{"compound": "reaction Ti(N(CH3)2)2(NH3)Cl2* → Ti(N(CH3)2)2Cl2* + NH3* on N/Ti-terminated TiN(100)", "method": "r2SCAN+rVV10//rev-vdW-DF2", "remark": "this method puts whole depositions too far uphill", "ΔE_rxn (species adsorbed separately) [eV]": 0.07}
{"compound": "bond-breaking step that turns adsorbed SiH2F2 into adsorbed SiHF2 plus hydrogen adatom on Ni/Si-terminated NiSi(111)", "method": "RPBE//rev-vdW-DF2", "TS energy vs. gas-phase reactant [eV]": 0.46}
{"compound": "Pt_Ta substitutional defect in amorphous Ta36Si14N50", "system": "site-averaged", "method": "r2SCAN", "remark": "not checked against measurements; a learned potential made the glass; the glass settled further at some sites; only 1 site gave a value; sites were chosen for an easy hop of the host's atom", "vacancy exchange barrier with a neighboring Ta vacancy [eV]": 1.51}
{"compound": "the reaction Hf(N(CH3)2)2(NH2)* → Hf(N(CH3)2)2(NH)* + H* on Hf/N-terminated HfN(100)", "method": "RPBE//rev-vdW-DF2", "remark": "the program warned about an electronic state; the barrier may be too low, as DFT didn't follow the whole path", "barrier height from the adsorbed reactant to the transition state [eV]": 0.84}
{"compound": "B20 CoSi", "space_group": "P2_13", "system": "Re_Co", "method": "r2SCAN", "remark": "not checked against measurements", "Ω_rel [Å3]": 9.6, "local moment of the impurity atom [Bohr magnetons]": 0.1, "change in total magnetic moment due to the defect [Bohr magnetons]": 2.5, "formation energy sensitivity to equibiaxial tensile strain in the (001) plane, ∂E_form/∂ε [meV/%]": -182, "slope of defect formation energy vs. axial tensile strain, uniaxial stress in the [100] direction [meV/%]": -66}
{"compound": "the reaction SiH4* + F* → SiH3* + HF* on Mo(110) precovered with 7.1 F per nm²", "system": "1.12 nm² cell", "method": "RPBE//rev-vdW-DF2", "remark": "the layer rearranges into a higher form than its reference, and a lower one may exist; an adsorbed state may be short-lived; only an estimate, as no saddle converged", "reverse activation barrier from the separately adsorbed products [eV]": 0.61}
{"compound": "gas-phase reaction SnCl3(NH2) → SnCl3 + NH2", "method": "PBE0-D3(BJ)", "remark": "not checked against measurements", "ΔH_diss(298 K) of the bond [kJ mol⁻¹]": 285.2, "entropy change of the reaction at 298 K and 1 bar [J/(mol K)]": 150}
{"compound": "gaseous 1-C4H8", "system": "name: 1-butene", "method": "r2SCAN-D4//ωB97X-D3(BJ)", "adiabatic ionisation energy [eV]": 9.13}